TlRuLa<sub>2</sub> [Pmmn], (001) facet
functional: r²SCAN+rVV10
γ<sub>surf</sub>: 0.7 J/m²

ScOCl [R-3m]
functional: r2SCAN meta-GGA
total magnetic moment per atom: 0.0 μ_B/atom

Hg<sub>2</sub>Ta<sub>2</sub>Ti<sub>2</sub>C<sub>3</sub> [P-3m1]
functional: r²SCAN+rVV10
volume per atom: 14 Å³/atom

KLaSbH [P4/nmm]
functional: r²SCAN+rVV10
formation energy: -0.8 eV per atom